Compound  Symmetry  System  Theory  Remark  Surface energy [J/m²]
(01-12) Sn₂PdNa₆ surface  R-3m, #166  -  LDA  -  0.4
(10-12) ordered Hf₀.₇₅Zr₀.₁₂₅Ti₀.₁₂₅ surface  P-6m2, #187  -  r²SCAN  -  2.1
(001) Ga₃LiAs₂Te₂ surface  P-4m2, #115  -  r2SCAN+rVV10  may be polar  0.7
(02-21) GaCu₃Li₂ surface  R-3m, #166  -  r²SCAN  -  1.2
(201) Ga₃Ir surface  P4₂/n, #86  -  r²SCAN  perhaps lowered by a distortion  0.9
(221) Zr₂ScSb surface  P4₂/mmc, #131  -  r²SCAN  -  1.3
(102) Ba₅Sb₂O₂ surface  P4/mmm, #123  -  r²SCAN  -  0.5
GdPt2Sn  P63/mmc  (10-16) surface  r²SCAN  -  1.3
(111) BiSr₂KF₈ surface  I4/mmm, #139  -  r²SCAN  -  0.5
Ba4CaSnSi8B4O28  Fmm2  (111) surface  r²SCAN  -  0.9
(11-22) Y₅Sb₃ surface  P6₃/mcm, #193  -  PBEsol  -  1.1
(103) HgLi₂SiSe₄ surface  I-42m, #121  -  r²SCAN  -  0.4
(210) PtSrSi surface  P2₁3, #198  -  r²SCAN  -  1.2
(26-1) PtNi₆Hf₂ surface  C2/m, #12  ISPIN = 1  r²SCAN  -  2.2
(100) Ta₃Ge₂ surface  P4/mbm, #127  -  PBEsol  -  2.0
(201) Sn₃Pd₂Ce surface  Pbcm, #57  -  r²SCAN  -  0.9